Simulation summary

Task: estimate the SG4 result for Zn3CdSb4P4 in P1, no. 1.
Answer: atomic volume 22.7 A^3/atom

Q: What does MS-PBEl give for AgBSnO4 in I-4, no. 82 (remark: doubtful)?
A: The harmonic mean of the directional hole effective masses is 2.778 m_0.

Task: estimate the DFT (r2SCAN) result for CoAuAg2 intermetallic in R3m, no. 160.
Answer: density of states N(E) averaged over approximately E_F ± 0.2 eV 0.468 states/eV per atom, Fermi-surface average of v_F 6.109 10⁵ m/s, spin polarization P close to the Fermi level -43.87 % and largest local magnetic moment (spin contribution) 2.130 μB

Q: What does HSE12 give for W3Ga intermetallic in Pm-3n, no. 223?
A: The density of states N(E) averaged over approximately E_F ± 0.2 eV is 0.263 states/eV per atom.

Q: What does hybrid DFT (HSE06) give for sodium palladium boride (NaPd3B) in P6/mmm, no. 191?
A: The min. optical phonon freq. at Γ (imag. as negative) is 79.86 1/cm.

Task: estimate the MACE-MPA-0+D3(BJ) (machine-learned potential) result for Be2CuGaSe4 in I-42m.
Answer: c44 47.07 GPa, ν_VRH 0.303, longitudinal wave velocity of the polycrystalline aggregate 4.971 km/s, polycrystalline transverse sound velocity 2.644 km/s and Debye characteristic temperature from elastic data 328.4 K

Task: estimate the hybrid DFT (HSE06) result for Pt2SiGe3 in P3m1.
Answer: min. optical phonon freq. at Γ (imag. as negative) 13.18 1/cm

Q: What does DFT-PBEsol give for AuGa intermetallic in P6_3/mmc, no. 194 (on the lattice of AuSn)?
A: The average nearest-neighbor distance is 2.816 Å and the Ga-site bond length averaged over the 6 nearest neighbours is 2.861 Å.